DFT results

LAK on r²SCAN geometries run on amorphous InGaZnO₄ with a low mass density of 5.53 g cm⁻³, Zn atom (bonded to 4 O at 1.88 to 2.05 Å), defect-free, quenched sample 8 (remark: such values missed their lab check; a learned potential made the glass) finished: ⁶⁷Zn NMR quadrupolar coupling parameter C_Q = 23.2 MHz
r²SCAN+rVV10 run on pyridine adsorbed on Si(111), with one H on each top Si atom, coverage 0.87 per nm², intact finished: net atoms-in-molecules (Bader) charge on the adsorbate = 0.00 e, adsorption-induced vacuum level shift = -0.28 eV
r²SCAN+rVV10 run on zinc blende Zn0.67Mg0.33O with Be on 8.33% of the cation sites, stress-free, one quasi-random Zn28Mg16Be4O48 cell (remark: not checked against measurements) finished: a = 4.477 angstrom
RPBE ΔSCF on r²SCAN+rVV10 geometries run on bare Cu(111), surface Cu atom (bonded to 9 Cu, and to Si of the adsorbate; 0.1 Å above the adsorbate-free surface's top heavy atom) beside reacted Si2Cl6 (split into Cl5Si2 (on Cu) and Cl (on Cu)), coverage 1.14 per nm² (remark: its lab check passed, but had no case like this; other products may be lower) finished: Cu 2p3/2 BE (vs. E_F, one-point calibration to experiment) = 932.64 eV, Cu 2p3/2 CLS relative to the substrate component = -0.17 eV
r²SCAN with semicore states run on amorphous indium-zinc oxide (1:3 In:Zn), O atom (bonded to 1 In and 3 Zn at 1.92 to 2.09 Å), defect-free, quenched sample 3 (remark: such values missed their lab check; a learned potential made the glass; the sign means little, as η is near 1) finished: C_Q(¹⁷O) = -2.18 MHz
r²SCAN ΔSCF on r²SCAN+rVV10 geometries run on bare α-Al2O3(0001), surface Al atom (bonded to 3 O, and to F of the adsorbate; 0.2 Å above the adsorbate-free surface's top heavy atom) beside intact adsorbed hexafluorobutadiene, coverage 0.73 per nm² (remark: its lab check passed, but had no case like this; its calibration, in a metal, may not carry over) finished: E_B(Al 2p3/2) (adsorbate-free surface E_vac = 0, calibrated to one experimental line) = 79.02 eV
r²SCAN+rVV10 run on bare (100) face of TiN, WF6 adsorbed on a full inhibitor layer of acetylacetone (enol) (bound by Hacac → C5H7O2* + ½ H2; 3.4 per nm²), less one molecule per cell,, 1.78 nm² cell (remark: it binds more strongly between the inhibitors; its electronic state is in doubt; the adsorbed precursor is ionized, so this holds only at about one per cell) finished: closest F···H contact, F of the molecule to H of an inhibitor = 2.17 angstrom, height of the precursor W atom above the topmost heavy atom of the undisturbed layer = 2.4 angstrom, net molecular charge in the adsorbed state (Bader partitioning) = -0.73 e
ωB97M-V/SMD//B3LYP-D4 run on second intermediate in the aqueous oxidation of the Ge-Si bond of Ge(GeH3)2(OH)-SiH3 (a cluster model of SiGe) by HO2⁻, 3 further explicit waters, etchant at 1 mol/L, multistep oxidation; at this point: with the bond broken and nothing in its place finished: charge of the central Ge in Knizia's intrinsic atomic orbital scheme = 0.03 e, leaving-silicon IAO charge = 1.02 e
harmonic transition-state theory on RPBE//rev-vdW-DF2 run on reaction Al(Me-amd)(CH3)* → Al(CH3)* + Me-amd* on Ni(111), Me-amd: N,N'-dimethylacetamidinate finished: lg(k_fwd/s⁻¹) at 200 °C = 9.9, lg(k_fwd/s⁻¹) at 300 °C = 10.5, lg(k_fwd/s⁻¹) at 400 °C = 11.0, log10(k_rev/s⁻¹) at 300 °C, per site at unit coverages = 8.1
r²SCAN+rVV10//rev-vdW-DF2 run on SiH₃N(C(CH₃)(NCH(CH₃)₂))(CH(CH₃)₂) adsorbed on the mixed Co/Si termination of CoSi₂(110) (remark: the same calculation in rev-vdW-DF2 missed its lab check on binding energies; some starts fell apart, so it may be short-lived) finished: harmonic Gibbs free energy of adsorption at 10 Pa and 200 °C = 0.59 eV, harmonic Gibbs free energy of adsorption at 10 Pa and 300 °C = 0.88 eV, harmonic Gibbs free energy of adsorption at 10 Pa and 400 °C = 1.16 eV
LAK + Boltzmann transport with a constant mean free path run on NbGa₃ (space group I4/mmm), r2SCAN structure (remark: the same calculation in r2SCAN missed its lab check) finished: ordinary Hall coefficient R_0 at 295 K in a weak field parallel to a (negative for electron-like carriers) = -12.7 ×10⁻¹⁰ m³/C, normal Hall coefficient at 295 K in a weak magnetic field parallel to c (negative for n-type conduction) = 47.5 ×10⁻¹⁰ m³/C, direction-averaged ordinary low-field Hall coefficient R_H at 295 K (negative for electrons) = 7.38 ×10⁻¹⁰ m³/C
ωB97M(2)//PBE0-D3(BJ) run on gas-phase reaction AsH2(NMe2) → AsH + HNMe2 (remark: not checked against measurements) finished: heat of reaction at 298 K (ΔH, negative if exothermic) = 132.8 kJ mol⁻¹
r²SCAN+rVV10 run on antipolar Pbca-HfO₂ with 6.25% of the host cations replaced by scandium and 1.56% of the oxygen sites left vacant to compensate, stress-free, one quasi-random Hf30Sc2O63 cell finished: average volume per cation = 32.93 Å³
r²SCAN+rVV10 run on w-Al₀.₇₅Sc₀.₂₅N:Y with Y at 8.33% of cation sites, (0001) film at -3% biaxial strain, one quasi-random Al32Sc12Y4N48 cell, lowest unconstrained path found for polarization reversal in 48 formula units (remark: not checked against measurements) finished: transition-state energy for polarization switching, relative to the initial polar state = 68.7 meV per formula unit
PBE0-D3(BJ)//ωB97X-D3(BJ) run on gas-phase dissociative electron attachment e⁻ + GaCl(NMe2)2 → GaCl(NMe2) + NMe2⁻ (remark: not checked against measurements) finished: thermochemical threshold E_th(0 K) = 2.55 eV
r²SCAN with HSE06 band edges run on c-BAs, Ru_B finished: highest stable defect charge state = 1 e, lowest stable charge state = -1 e